Calculated properties

Within r2SCAN, YbRuIrGe2 (I-4m2) is found to have an Yb-5d N(EF) per eV per Yb atom of 0.27, an Yb-4f N(EF) per eV per Yb atom of 2.39, a Ru-4d N(EF) per eV per Ru atom of 0.55, an Ir-5d N(EF) per eV per Ir atom of 0.27, a Ge-4s N(EF) per eV per Ge atom of 0.028 and a Ge-4p N(EF) per eV per Ge atom of 0.15.
Au3In4 (C2/m) was studied in r2SCAN, where its C44 equals 26.8 GPa, its C55 equals 26.5 GPa, its C66 equals 10.6 GPa, its C15 equals -4.0 GPa, its C25 equals 2.3 GPa and its C35 equals 0.1 GPa.
KTlRuF6 (I-4m2) was studied in r2SCAN, where its shear elastic modulus equals 7.7 GPa, its Young's modulus E equals 20.8 GPa, its ν equals 0.34, its D_calc equals 5.07 g/cc, its inverse volume compressibility equals 22.2 GPa and its AU equals 0.05.
Within r2SCAN, K4Er(P3O9)2Cl·3H2O (P63/m) (remark: 4f levels left out) is found to have a hydrostatic pressure coefficient of the energy gap of -2.0 meV/GPa, a calculated slope of Eg versus the natural logarithm of volume of 0.05 eV, a calculated rate of change of the minimum vertical gap with the natural logarithm of volume of 0.04 eV and an inverse volume compressibility of 23.4 GPa.
Within r2SCAN+rVV10 shifted to the HSE06 gap, ordered Hg0.5Cd0.5S (P-4m2) is found to have a no(589 nm) of 2.69 and a refractive index along the c axis at 589 nm of 2.68.
Sr5NbN4F2 (Amm2) was studied in r2SCAN, where its C11 equals 116 GPa, its C12 equals 49.6 GPa, its C13 equals 36.5 GPa, its C22 equals 97.0 GPa, its C23 equals 38.0 GPa and its C33 equals 144 GPa.
RbGeF5 (P4/mmm) was studied in r2SCAN, where its 2p-projected electron count per F site in the occupied bands equals 5.6 and its mean energy of the filled fluorine 2p states measured from the valence band edge equals -1.82 eV.
Within r2SCAN, Mg3Zr3N (Fd-3m) is found to have a ⟨q_Bader⟩(Mg) of 1.06 e, a ⟨q_Bader⟩(Zr) of -0.05 e and a ⟨q_Bader⟩(N) of -1.98 e.